First-principles data

the gas-phase dissociative ionization e⁻ + Rh(iPr-amd) → Rh + iPr-amd⁺ (rearranged) + 2 e⁻, iPr-amd: N,N'-diisopropylacetamidinato | r²SCAN-D4//ωB97X-D3(BJ) (remark: not checked against measurements; a ground state's spin is unsure; an atom's spin-orbit lowering may be too small) | thermodynamic threshold (T = 0 K): 8.67 eV
α-quartz SiO2, N_O-F_i, charge +1, spin 1/2, about C1 symmetry, nucleus: N with 1 F at 1.33 Å and 2 Si at 1.84 to 1.85 Å, part of the defect and with the most spin | r²SCAN on HSE06 geometries (remark: in a test radical the isotropic part was over 25% off the all-electron value) | ¹⁴N Fermi contact hyperfine constant: 58.6 MHz | b(¹⁴N) in A∥ = a + 2b: 42.1 MHz
W(110), with half a layer of O in threefold hollows (2×1), etch step *W + *OH + HF(g) → *W-F + H2O(g) (HF turning OH into H2O; once the site has reacted with 1 HF), 1.13 nm² slab cell | RPBE//r²SCAN+rVV10 (remark: not checked against measurements; a better way to the gas may need less) | desorption energy of the volatile product: 0.28 eV
wurtzite AlN with Mg on 8.33% of the cation sites and Si on 8.33% of the cation sites, (0001) film at -3% biaxial strain, one quasi-random Al40Mg4Si4N48 cell, single domain | r²SCAN (remark: not checked against measurements) | second-order elastic constant C11: 449 GPa | second-order elastic constant C12: 180 GPa | second-order elastic constant C13: 109 GPa | second-order elastic constant C33: 446 GPa | second-order elastic constant C44: 105 GPa
Co(CH3)Cl adsorbed on Co(0001) | r²SCAN+rVV10//rev-vdW-DF2 (remark: the same calculation in rev-vdW-DF2 missed its lab check) | formation energy (reference phases: Co(s), CH4(g), HCl(g), H2(g)): -0.33 eV
the reaction SiHF2* → SiF2* + H* on Mo(321) | rev-vdW-DF2 (remark: not checked against measurements) | ΔE_rxn (species adsorbed separately): -0.27 eV
MFM capacitor at 0 V (ferroelectric: tetragonal P4mm BaTiO3 (001), both electrodes: Ir (001)), 17 cation planes thick, ending in TiO2, fcc Ir strained to fit the film, abrupt single-domain model | RPBE on r²SCAN+rVV10 geometries (remark: the same calculation in r2SCAN+rVV10 missed its lab check; carriers spilled into the film in r2SCAN+rVV10, so barriers and fields reflect a pinned band edge, not the interface; includes any change in the interface's bonding) | switching-induced shift of the electron injection barrier (P away from minus toward the electrode): 0.61 eV
amorphous gallium zinc oxide with an atomic Ga:Zn ratio of 1:2, O atom (neighbours Zn at 1.98 Å (which has 4 O), Ga at 2.00 Å (3 O), Zn at 2.06 Å (4 O), Zn at 2.31 Å (4 O); 4.35 Å from the defect) at an O vacancy holding one H (charge 0; as H on metal; the missing O was bonded to 1 Ga and 3 Zn; nearest metals Zn at 1.7 Å, Zn at 1.9 Å, Zn at 2.3 Å, Ga at 2.7 Å and Zn at 3.3 Å) | r²SCAN (remark: not checked against measurements; a learned potential made the glass; this form is never the stable one in HSE06) | ¹⁷O Fermi contact term: -146 MHz | smallest-magnitude principal value of the ¹⁷O hyperfine tensor: -128 MHz | ¹⁷O hyperfine coupling Ayy (intermediate-magnitude principal value): -129 MHz | principal ¹⁷O HFCC (largest in magnitude): -181 MHz
4H-SiC in P63mc, N on C's site next to a vacancy of Si, 4H polytype, charge -2, spin 1/2, on the hexagonal site of C and the quasi-cubic site of Si, about C1 symmetry, nucleus: C with 3 Si at 1.83 to 1.84 Å, with the most spin | HSE | principal ¹³C hyperfine coupling constant of smallest magnitude: 59.6 MHz | middle principal component of the carbon-13 HFC tensor (ordered by magnitude): 59.7 MHz | largest-magnitude principal value of the ¹³C hyperfine tensor: 239 MHz | part of the ¹³C hyperfine constant a_iso due to core-electron spin polarization: -68.1 MHz
film of HfO2 on SiO2-covered Si(110), Si atom (bonded to 3 O at 1.62 to 1.64 Å and 1 Si at 2.31 Å; 1.3 Å from the defect's centre; 2.1 Å into the amorphous SiO2 from the Si/SiO2 interface at the channel's upper face) at an O vacancy (charge 0; 2.5 Å into the amorphous SiO2 from the Si/SiO2 interface at the channel's upper face) in a stack | r²SCAN ΔSCF on HSE06 geometries (remark: atoms' shifts narrowly missed their lab check; one small model of the interface; the frozen core made Si's shifts 12% too large in test molecules) | XPS binding-energy shift of Si 2p from the same atom's defect-free value: -0.64 eV
the gas-phase protolysis Al(CH3)2Cl + N2H4 → Al(NH2NH)(CH3)Cl + CH4 | ωB97X-D3(BJ) | distance between the Al and C atoms of the reacting bond in the first reactant: 1.94 Å | Mayer's bond order for the reacting aluminum-carbon bond in the first-listed reactant: 1.10 | q_Hirshfeld(Al) in the first reactant: 0.58 e | R_H–N (reacting bond in reactant 2): 1.02 Å | Mayer bond index for the H-N bond that reacts in the second reactant: 0.99
AlN(10-10), with one OH on each top Al and one H on each top N, after adsorbing 8.6 HF per nm², reaction HF(g) → HF(surface, split or whole), 0.93 nm² slab cell | HSE06//r²SCAN+rVV10 (remark: not checked against measurements; a rebuilt layer, which a real surface needn't reach; the starting surface has a lower form) | mean reaction energy between zero coverage and this coverage: -1.75 eV | mean energy of reaction for raising the coverage from 6.5 per nm² to this value: -1.32 eV
4H polytype of BaCeO3, space group P31c, zero stress | r²SCAN+rVV10 (remark: not checked against measurements; the 4H hexagonal cell's phonons weren't tested) | min. lattice const.: 6.338 Å | intermediate unit-cell length: 6.338 Å | longest lattice parameter: 10.774 Å | cell volume divided by the number of formula units: 93.69 Å³ | greatest distance of any atom from its ideal site: 1.00 Å
an O vacancy near the interface of SiO2 on 4H-SiC(11-20), 0.6 Å into the amorphous SiO2 from interface 2, at a site bonded to 1 C + 1 Si | TASK (remark: one site in one model; shallow levels aren't counted) | favoured charge state with the Fermi energy at the 4H-SiC VBM: 1 e | stable charge q for a Fermi energy at the 4H-SiC conduction-band edge: 0.00 e
RuAl in Pm-3m, Ar trapped at a vacancy of Al | PBEsol on rescaled r²SCAN geometries (remark: not checked against measurements; the small cell strains the interstitial, raising its energy; the lone vacancy reconstructs, with one Ru atom moved from its own site to a site of Al) | common logarithm of the vacancy content per matrix atom that puts half of the Ar in Ar–vacancy complexes at 100 °C: -78.1 | common logarithm of the vacancy content per matrix atom that puts half of the Ar in Ar–vacancy complexes at 400 °C: -43.2 | common logarithm of the vacancy content per matrix atom that puts half of the Ar in Ar–vacancy complexes at 800 °C: -27.0
pristine (001) facet of C54-type TiSi2, Ti atom (in Cl3Ti; bonded to 3 Cl, and to 2 Si and 2 Ti of the surface) of reacted TiCl4 (split into Cl3Ti (on Si and Ti) and Cl (on Ti)), coverage = 0.64/nm2 | r²SCAN ΔSCF on r²SCAN+rVV10 geometries (remark: its lab check passed, but had no case like this; the thin slab distorts; the surface is metastable, as it has a lower form; other products may be lower; less sure for a transition metal in a compound) | ΔBE(Ti 2p3/2) vs. the substrate peak: 1.05 eV | initial-state contribution to the substrate-referenced titanium 2p3/2 binding-energy shift: 1.41 eV | Ti 2p3/2 XPS shift due to final-state effects, measured from the substrate's own peak: -0.36 eV
gas-phase reaction Ru(nacnac)3 → Ru(nacnac)2 + nacnac, nacnac: N,N'-dimethyl-2,4-pentanediiminato | ωB97M-V//PBE0-D3(BJ) (remark: not checked against measurements; a ground state's spin is unsure) | bond dissociation energy at 298 K (as an enthalpy): 334.3 kJ mol⁻¹ | ΔG_rxn at 298 K and 1 bar: 257 kJ mol⁻¹ | ΔG_rxn at 500 K and 1 bar: 205 kJ mol⁻¹ | ΔG_rxn at 700 K and 1 bar: 154 kJ mol⁻¹
Sn_S in free-standing puckered monolayer SnS | r²SCAN+rVV10 with spin–orbit coupling (remark: an unsure charge correction; such values missed their lab check) | E(2-/-) - E_VBM: 1.68 eV | E_CBM - E(2-/-): 0.11 eV | (-1/-2) charge transition level relative to the vacuum level: -3.28 eV
In-Ga-Zn oxide (amorphous, 1:1:4 metal atomic ratio), Zn atom (bonded to 4 O at 1.94 to 2.03 Å), defect-free quenched configuration #3 | r²SCAN (remark: such values missed their lab check; a learned potential made the glass) | zinc-67 quadrupolar coupling C_Q: -15.2 MHz | electric field gradient asymmetry parameter: 0.85
O vacancy close to the o-Hf0.5Zr0.5O2(100)/a-SiO2 heterointerface, 1.8 Å into the amorphous SiO2 from interface 1, total charge 0, reaction: Si-Si + a free H atom → Si• + H-Si, or a bridge of H | RPBE (remark: one path at one site in one model; an end point may not be fully relaxed; may include a change elsewhere in the stack; more than one step, with one saddle converged; not checked against measurements) | forward activation energy: 0.09 eV
β-Si3N4(0001) with 6.0 NH2 and 6.0 NH per nm², etch step (*N)2(*NH)Si(NH2) + HF(g) → (*N)2(*NH)SiF + NH3(g) (HF replacing NH2), 1.50 nm² cell | transition-state theory on HSE06-D3(BJ)//r²SCAN+rVV10 (remark: r2SCAN+rVV10 missed its lab check on barriers) | common logarithm of the reaction frequency per free site in s⁻¹ at 250 °C, gas supplied at 1 Torr: -2.6 | common logarithm of the reaction frequency per free site in s⁻¹ at 600 °C, gas supplied at 1 Torr: -0.6 | lg(k/s⁻¹) at 25 °C, reactant already adsorbed: -7.8 | lg(k/s⁻¹) at 250 °C, reactant already adsorbed: 0.9 | lg(k/s⁻¹) at 600 °C, reactant already adsorbed: 5.5
aqueous Si-O bond rupture in the SiF3-OSi(NH2)3 cluster model of Si oxynitride with HF as the etching species, 3 extra explicit H2O, [etchant] = 1 M, associative pathway | ωB97M-V/C-PCM//B3LYP-D4 (remark: this method missed its lab check) | relative Gibbs energy of the pre-reactive complex (25 °C, separated reactants as zero): 15.7 kJ mol⁻¹ | ΔG(INT1, adduct) at 25 °C relative to separated reactants: -5.0 kJ mol⁻¹ | Gibbs free energy of TS2 (2 H transfers) relative to the separated reactants at 25 °C: 9.0 kJ mol⁻¹ | Gibbs free energy of the second intermediate (adduct) relative to the separated reactants at 25 °C: -17.1 kJ mol⁻¹ | relative Gibbs energy of TS3 at 25 °C (Si-F bond formation and H transfer, separated reactants = 0): 16.7 kJ mol⁻¹ | G_rel of the 3rd intermediate (adduct, T = 25 °C, zero at isolated reactants): -13.1 kJ mol⁻¹
OSG network (SiCOH) of composition Si22C22O33H66 with as many CH3 groups as silicon atoms, reaction Si-O + H2O → Si-OH + H-O of one molecule with one Si-O bond, single typical site: bond length 1.62 Å, Si under attack with 3 O and 1 C neighbors, departing O with 2 Si neighbors and a bond angle of 168° | r²SCAN+rVV10 (remark: not checked against measurements; the glass is a bond-switching model) | energy of the pre-reaction complex relative to the gas-phase molecule and the bare glass: -0.30 eV
gas-phase dissociative electron attachment e⁻ + GeMeF2 → GeMeF⁻ + F | B2GP-PLYP-D3(BJ)//ωB97X-D3(BJ) (remark: not checked against measurements) | thermodynamic threshold (T = 0 K): 3.27 eV
MFM capacitor at 0 V (ferroelectric: tetragonal P4mm PbTiO3 (001), both electrodes: V (001)), 16 cation planes thick, ending in TiO2 below and PbO above, bcc V strained to fit the film, abrupt single-domain model, polarized away from the top interface, planes counted from the interface that the polarization points away from | r²SCAN+rVV10 (remark: not checked against measurements; the electrode is strained by up to 7.9%) | polar cation–anion off-centring along the film normal in cation layer 13: 0.36 Å | polar cation–anion off-centring along the film normal in cation layer 14: 0.24 Å | polar cation–anion off-centring along the film normal in cation layer 15: 0.30 Å | polar cation–anion off-centring along the film normal in cation layer 16: 0.10 Å
superlattice built from repeated rutile TiO2/ZrO2 (101) bilayers, 1/1 cation-layer stacking, stress-free Pc structure, axes of the ideal rutile cell | LDA (remark: not checked against measurements) | unit cell parameter a: 4.658 Å | cell length b: 4.711 Å | c: 3.084 Å | cell volume divided by the number of formula units: 33.83 Å³ | maximum angular distortion of the unit cell from 90°: 0.3 degrees
elementary step RhCl(CO)* + * → Rh(CO)* + Cl* on Rh(111) | harmonic transition-state theory on rev-vdW-DF2 (remark: this method missed its lab check on barriers) | log10(k1/s⁻¹), forward step, T = 200 °C: 8.1 | log10(k1/s⁻¹), forward step, T = 300 °C: 8.9 | log10(k1/s⁻¹), forward step, T = 400 °C: 9.4 | log10 of the reverse rate constant in s⁻¹ at 300 °C, per site at unit coverages: 11.5
a free-standing (112) film of 4 cation layers cut from tetragonal (P42/nmc) ZrO2, indexed on a 3.6 × 3.6 × 5.2 Å cell, bare | r²SCAN+rVV10 (remark: not checked against measurements; the film left that phase as it relaxed, and what it became depends on the search) | layer-resolved ECoN averaged over both slab faces, cation layer 1 from the surface: 5.5 | layer-resolved ECoN averaged over both slab faces, cation layer 2 from the surface: 6.4
polar orthorhombic (Pca21) ZrO2 with Mg on 3.12% of the cation sites and Ta on 6.25% of the cation sites, fully relaxed Zr29Ta2MgO64 supercell, one special quasi-random structure | r²SCAN+rVV10 | Born effective charge Z* of Ta (average): 6.28 e | Born effective charge Z* of Zr (average): 5.37 e | Born effective charge Z* of Mg (average): 2.42 e | Born effective charge Z* of O (average): -2.67 e
vacancy-compensated Ba-doped Pca2₁ ZrO2, Ba on 3.12% of cation sites and vacancies on 1.56% of O sites, one Zr31BaO63 quasi-random supercell as a single-domain (001) film, equibiaxial strain of -3%, Voigt axes set with 1 on the long axis and 3 on the polarization vector counted from the fluorite structure | r²SCAN+rVV10 (remark: not checked against measurements) | second-order elastic constant C44: 90 GPa | second-order elastic constant C55: 98 GPa | second-order elastic constant C66: 139 GPa
Y in place of Hf paired with a vacancy of O at the 180° domain wall on (110) in polar orthorhombic (Pca21) Hf0.5Zr0.5O2, with the tetragonal pattern reversed and the polar layers in register, cations ordered in planes that alternate along c, charge +1, defect at (0, 0, 0) and (0.25, -0.25, -0.25) of the non-polar parent's cell, 3-fold O site, one defect per 74 Å² of wall, wall moving with oxygen crossing the cation plane | r²SCAN on r²SCAN+rVV10 geometries (remark: not checked against measurements; depends on the cell's width) | domain-wall motion barrier without the defect, for the same wall area: 0.262 eV
CoSi in P213, (201)-oriented surface, outer planes as cut: Si/Si/Co/Co at depths of 0.0/0.3/0.4/0.6 Å | r²SCAN+rVV10//rev-vdW-DF2 (remark: not checked against measurements) | workfunction: 4.74 eV; vs expt.: CoSi (P213): work function 4.87 eV (polycrystal)